Computed values

Within SevenNet-l3i5 (machine-learned potential), the neutral Hf_Sc defect in Sc2HfZn6 in P6/mmm (27-atom simulation cell, with respect to the elemental phases) is found to have a defect formation energy of 0.40 eV. Within DFT-r2SCAN, the Ta3W2Mo(11-20) surface in P3m1 (slab thickness = 6.8 Å) (remark: doubtful) is found to have a density of states within about 0.2 eV of the Fermi energy of 0.936 states/eV per atom. Within PBEsol+SOC, the (100) surface of Ni7Al in I4/mmm (3.5 Å film) is found to have a vacuum work function of 4.96 eV. A neutral O vacancy (site 4 of 4) in MgMn2P2O8F2 in P-1 (30-atom cell) was studied in DFT-r2SCAN, where its largest host-atom relaxation distance equals 0.247 Å. Within PBEsol+DMFT, the Ti2NbZn3(110) surface in P4/mmm (slab thickness = 7.9 Å) is found to have a largest persistent d-electron local moment in the paramagnet of 0.913 μ_B, an instantaneous d-shell moment (maximum over sites) of 1.940 μ_B and a mass enhancement factor of 1.562. Within DFT-PBEsol, MgCu5 in C2/m is found to have a volume of 12.3 A^3/atom. The (101) surface of Pr2O2Te in I4/mmm (3.8 Å film) was studied in DFT-PBEsol, where its vacuum work function equals 2.48 eV. LiAgMoO4 in I-4 was studied in DFT-r2SCAN, where its computed energy band gap equals 3.24 eV. Within DD-RSH-CAM, the neutral O_i defect in Cd5S2Se3 in C2 (cell size N_atoms = 40) is found to have a computed largest spacing between adjacent energy levels near the Fermi level of 2.026 eV and a computed highest occupied to lowest unoccupied eigenvalue gap of 2.026 eV. the rhombohedral holmium oxyfluoride(0001) surface (slab thickness = 6.3 Å) was studied in HSEsol, where its largest atomic spin magnetic moment equals 3.954 μ_B. the SrNbNO2(100) surface in I4cm (slab thickness = 8.3 Å) was studied in vdW-DF2, where its ionization potential equals 4.86 eV. Within DFT (LDA), the LaCo2SiP(100) surface in I4mm (slab thickness = 7.9 Å) is found to have a density of states within about 0.2 eV of the Fermi energy of 0.626 states/eV per atom and a largest atomic spin magnetic moment of 0.000 μ_B.